{"formula": "pristine Mo(110)", "case": "Mo(CO)6 adsorbed on a full inhibitor layer of pyridine (bound by pyridine → C5H4N* + ½ H2; 4.6 per nm²), less one molecule per cell,, 1.54 nm² cell", "xc": "transition-state theory on r2SCAN+rVV10", "remark": "not checked against measurements; it binds more strongly between the inhibitors; with estimated vibrations", "activation energy of non-dissociative desorption at 250 °C (Arrhenius) [eV]": 0.40, "lg(A/s⁻¹) for desorption of the undissociated molecule, T = 250 °C": 16.4, "log10(k_des/s⁻¹) for molecular desorption at 150 °C": 11.6, "log10(k_des/s⁻¹) for molecular desorption at 250 °C": 12.6}
{"formula": "OH-terminated amorphous HfO2 (6.7 OH nm⁻²)", "case": "bis(2,4-dimethylpentadienyl)ruthenium adsorbed, 1.19 nm² cell", "xc": "transition-state theory on ωB97M-V//r2SCAN+rVV10", "remark": "not checked against measurements; one patch of a glass that a learned potential made", "activation energy of non-dissociative desorption at 250 °C (Arrhenius) [eV]": 1.52, "log10(k_des/s⁻¹) for molecular desorption at 150 °C": -0.2, "log10(k_des/s⁻¹) for molecular desorption at 250 °C": 3.2, "log10(k_des/s⁻¹) for molecular desorption at 350 °C": 5.6, "log10(k_des/s⁻¹) for molecular desorption at 450 °C": 7.2}
{"formula": "OH-terminated amorphous TiO2 (4.1 OH nm⁻²)", "case": "tetrakis(dimethylamido)hafnium adsorbed on a full inhibitor layer of trimethoxy(propyl)silane (bound by Si(nPr)(OMe)3 + H* → SiC5H13O2* + CH4O; 2.0 per nm²), less one molecule per cell,, 1.46 nm² cell", "xc": "transition-state theory on rev-vdW-DF2//r2SCAN+rVV10", "remark": "not checked against measurements; one patch of a glass that a learned potential made; with estimated vibrations", "activation energy of non-dissociative desorption at 250 °C (Arrhenius) [eV]": 0.75, "log10(k_des/s⁻¹) for molecular desorption at 150 °C": 10.1, "log10(k_des/s⁻¹) for molecular desorption at 250 °C": 11.8, "log10(k_des/s⁻¹) for molecular desorption at 350 °C": 13.0}
{"formula": "clean C54-TiSi2(001)", "case": "MoO2Br2 adsorbed, 1.57 nm² cell", "xc": "transition-state theory on optB88-vdW//r2SCAN+rVV10", "remark": "not checked against measurements; includes a rearrangement of the surface; the slab has a lower form", "activation energy of non-dissociative desorption at 250 °C (Arrhenius) [eV]": 5.40, "log10(k_des/s⁻¹) for molecular desorption at 150 °C": -45.0, "log10(k_des/s⁻¹) for molecular desorption at 250 °C": -32.7, "log10(k_des/s⁻¹) for molecular desorption at 350 °C": -24.4, "log10(k_des/s⁻¹) for molecular desorption at 450 °C": -18.4}
{"formula": "pristine Ru(0001)", "case": "(cyclopentadienyl)tris(dimethylamido)hafnium adsorbed on a full inhibitor layer of trichloro(propyl)silane (bound by Si(nPr)Cl3 → SiC3H7Cl* + 2 Cl*; 1.3 per nm²), 1.57 nm² cell", "xc": "transition-state theory on optB88-vdW//r2SCAN+rVV10", "remark": "not checked against measurements; with estimated vibrations", "activation energy of non-dissociative desorption at 250 °C (Arrhenius) [eV]": 2.51, "log10(k_des/s⁻¹) for molecular desorption at 150 °C": -6.1, "log10(k_des/s⁻¹) for molecular desorption at 250 °C": -0.4, "log10(k_des/s⁻¹) for molecular desorption at 350 °C": 3.5}
{"formula": "bare W(110)", "case": "SiH2I2 adsorbed, 1.13 nm² cell", "xc": "transition-state theory on r2SCAN+rVV10", "remark": "a lower, reacted state exists", "activation energy of non-dissociative desorption at 250 °C (Arrhenius) [eV]": 3.74, "lg(A/s⁻¹) for desorption of the undissociated molecule, T = 250 °C": 17.6, "log10(k_des/s⁻¹) for molecular desorption at 150 °C": -27.1, "log10(k_des/s⁻¹) for molecular desorption at 250 °C": -18.5, "log10(k_des/s⁻¹) for molecular desorption at 350 °C": -12.7, "log10(k_des/s⁻¹) for molecular desorption at 450 °C": -8.6}
{"formula": "bare TiN(100)", "case": "MoCl5 adsorbed on a full inhibitor layer of hexanethiol (bound by HexSH → C6H13S* + ½ H2; 5.6 per nm²), 1.78 nm² cell", "xc": "transition-state theory on optB88-vdW//r2SCAN+rVV10", "remark": "not checked against measurements; the adsorbed precursor is ionized, so this holds only at about one per cell; with estimated vibrations", "activation energy of non-dissociative desorption at 400 °C (Arrhenius) [eV]": 0.74, "log10(k_des/s⁻¹) for molecular desorption at 250 °C": 9.7, "log10(k_des/s⁻¹) for molecular desorption at 400 °C": 11.3, "log10(k_des/s⁻¹) for molecular desorption at 550 °C": 12.3}
{"formula": "bare Cu(111)", "case": "bis(ethylcyclopentadienyl)ruthenium adsorbed on a full inhibitor layer of methanesulfonic acid (bound by MeSO3H → CH3SO3* + ½ H2; 5.4 per nm²), less one molecule per cell,, 1.48 nm² cell", "xc": "transition-state theory on optB88-vdW//r2SCAN+rVV10", "remark": "not checked against measurements; the reference layer relaxed to a lower form; with estimated vibrations", "activation energy of non-dissociative desorption at 250 °C (Arrhenius) [eV]": 0.90, "log10(k_des/s⁻¹) for molecular desorption at 150 °C": 7.5, "log10(k_des/s⁻¹) for molecular desorption at 250 °C": 9.6, "log10(k_des/s⁻¹) for molecular desorption at 350 °C": 11.0}
{"formula": "amorphous Si3N4 with 4.3 NH2 and 4.3 NH per nm²", "case": "MoCl5 adsorbed on a full inhibitor layer of 2,2,6,6-tetramethyl-3,5-heptanedione (enol) (bound by Hthd + NH2* → C11H19O2* + NH3; 1.7 per nm²), less one molecule per cell,, 1.16 nm² cell", "xc": "transition-state theory on rev-vdW-DF2//r2SCAN+rVV10", "remark": "not checked against measurements; one patch of a glass that a learned potential made; the adsorbed precursor is ionized, so this holds only at about one per cell; the reference layer relaxed to a lower form; the slab has a lower form; with estimated vibrations", "activation energy of non-dissociative desorption at 400 °C (Arrhenius) [eV]": 0.84, "log10(k_des/s⁻¹) for molecular desorption at 250 °C": 8.4, "log10(k_des/s⁻¹) for molecular desorption at 400 °C": 10.3, "log10(k_des/s⁻¹) for molecular desorption at 550 °C": 11.4}
{"formula": "bare tetragonal W2N(001), of the β-Mo2N type", "case": "MoO2Cl2 adsorbed, 1.46 nm² cell", "xc": "transition-state theory on rev-vdW-DF2//r2SCAN+rVV10", "remark": "not checked against measurements; its electronic state is in doubt; the slab has a lower form", "activation energy of non-dissociative desorption at 250 °C (Arrhenius) [eV]": 5.95, "log10(k_des/s⁻¹) for molecular desorption at 150 °C": -51.4, "log10(k_des/s⁻¹) for molecular desorption at 250 °C": -37.8, "log10(k_des/s⁻¹) for molecular desorption at 350 °C": -28.6, "log10(k_des/s⁻¹) for molecular desorption at 450 °C": -22.0}
{"formula": "dried amorphous SiO2, with strained, exposed Si and 1.4 free OH per nm²", "case": "Si2H6 adsorbed, 1.45 nm² cell", "xc": "transition-state theory on ωB97M-V//r2SCAN+rVV10", "remark": "not checked against measurements; a lower, reacted state exists; one patch of a glass that a learned potential made; the slab has a lower form", "activation energy of non-dissociative desorption at 250 °C (Arrhenius) [eV]": 0.46, "log10(k_des/s⁻¹) for molecular desorption at 150 °C": 10.1, "log10(k_des/s⁻¹) for molecular desorption at 250 °C": 11.2, "log10(k_des/s⁻¹) for molecular desorption at 350 °C": 11.9, "log10(k_des/s⁻¹) for molecular desorption at 450 °C": 12.4}
{"formula": "hydroxylated (-111) surface of monoclinic ZrO2, with 4.5 bridging OH groups per nm²", "case": "tetrakis(dimethylamido)hafnium adsorbed on a full inhibitor layer of butanethiol (bound by BuSH + OH* → C4H9S* + H2O; 3.0 per nm²), 1.33 nm² cell", "xc": "transition-state theory on HSE06-D3(BJ)//r2SCAN+rVV10", "remark": "not checked against measurements; with estimated vibrations", "activation energy of non-dissociative desorption at 250 °C (Arrhenius) [eV]": 0.99, "log10(k_des/s⁻¹) for molecular desorption at 150 °C": 7.2, "log10(k_des/s⁻¹) for molecular desorption at 250 °C": 9.5, "log10(k_des/s⁻¹) for molecular desorption at 350 °C": 11.0}
{"formula": "θ-TaN(0001), with a full layer of NH in the places of the next N", "case": "HfCl4 adsorbed, 0.89 nm² cell", "xc": "transition-state theory on r2SCAN+rVV10", "remark": "not checked against measurements; its electronic state is in doubt", "activation energy of non-dissociative desorption at 250 °C (Arrhenius) [eV]": 1.44, "lg(A/s⁻¹) for desorption of the undissociated molecule, T = 250 °C": 17.6, "log10(k_des/s⁻¹) for molecular desorption at 150 °C": 0.4, "log10(k_des/s⁻¹) for molecular desorption at 250 °C": 3.7, "log10(k_des/s⁻¹) for molecular desorption at 350 °C": 5.9, "log10(k_des/s⁻¹) for molecular desorption at 450 °C": 7.5}
{"formula": "OH-terminated amorphous Al2O3 (7.2 OH nm⁻²)", "case": "phenylphosphonic acid adsorbed, 1.11 nm² cell", "xc": "transition-state theory on ωB97M-V//r2SCAN+rVV10", "remark": "not checked against measurements; includes a surface proton's move; one patch of a glass that a learned potential made; the slab has a lower form", "activation energy of non-dissociative desorption at 250 °C (Arrhenius) [eV]": 2.42, "log10(k_des/s⁻¹) for molecular desorption at 150 °C": -8.4, "log10(k_des/s⁻¹) for molecular desorption at 250 °C": -2.8, "log10(k_des/s⁻¹) for molecular desorption at 350 °C": 0.9, "log10(k_des/s⁻¹) for molecular desorption at 450 °C": 3.6}
{"formula": "OH-terminated amorphous Ta2O5 (4.7 OH nm⁻²)", "case": "HfCl4 adsorbed on a full inhibitor layer of aniline (bound by aniline + OH* → C6H6N* + H2O; 3.9 per nm²), less one molecule per cell,, 1.27 nm² cell", "xc": "transition-state theory on r2SCAN+rVV10", "remark": "not checked against measurements; one patch of a glass that a learned potential made; the slab has a lower form; with estimated vibrations", "activation energy of non-dissociative desorption at 250 °C (Arrhenius) [eV]": 1.14, "lg(A/s⁻¹) for desorption of the undissociated molecule, T = 250 °C": 17.8, "log10(k_des/s⁻¹) for molecular desorption at 150 °C": 4.2, "log10(k_des/s⁻¹) for molecular desorption at 250 °C": 6.8, "log10(k_des/s⁻¹) for molecular desorption at 350 °C": 8.5}
{"formula": "pristine Ta(110)", "case": "HfCl4 adsorbed, 1.23 nm² cell", "xc": "transition-state theory on r2SCAN+rVV10", "activation energy of non-dissociative desorption at 250 °C (Arrhenius) [eV]": 3.16, "lg(A/s⁻¹) for desorption of the undissociated molecule, T = 250 °C": 17.4, "log10(k_des/s⁻¹) for molecular desorption at 150 °C": -20.3, "log10(k_des/s⁻¹) for molecular desorption at 250 °C": -13.1, "log10(k_des/s⁻¹) for molecular desorption at 350 °C": -8.2, "log10(k_des/s⁻¹) for molecular desorption at 450 °C": -4.7}
{"formula": "Cu2O(100) surface bearing 5.6 bridging OH groups per nm², representing the native oxide of copper", "case": "acetylacetone (enol) adsorbed, 1.43 nm² cell", "xc": "transition-state theory on HSE06-D3(BJ)//r2SCAN+rVV10", "remark": "not checked against measurements", "activation energy of non-dissociative desorption at 250 °C (Arrhenius) [eV]": 0.81, "log10(k_des/s⁻¹) for molecular desorption at 150 °C": 8.1, "log10(k_des/s⁻¹) for molecular desorption at 250 °C": 10.0, "log10(k_des/s⁻¹) for molecular desorption at 350 °C": 11.2, "log10(k_des/s⁻¹) for molecular desorption at 450 °C": 12.1}
{"formula": "amorphous MoO3, OH coverage 4.1 nm⁻² (native MoOx model)", "case": "bis(cyclopentadienyl)dihydridomolybdenum adsorbed, 1.46 nm² cell", "xc": "transition-state theory on r2SCAN+rVV10", "remark": "not checked against measurements; one patch of a glass that a learned potential made", "activation energy of non-dissociative desorption at 250 °C (Arrhenius) [eV]": 1.91, "lg(A/s⁻¹) for desorption of the undissociated molecule, T = 250 °C": 18.6, "log10(k_des/s⁻¹) for molecular desorption at 150 °C": -4.1, "log10(k_des/s⁻¹) for molecular desorption at 250 °C": 0.2, "log10(k_des/s⁻¹) for molecular desorption at 350 °C": 3.2, "log10(k_des/s⁻¹) for molecular desorption at 450 °C": 5.3}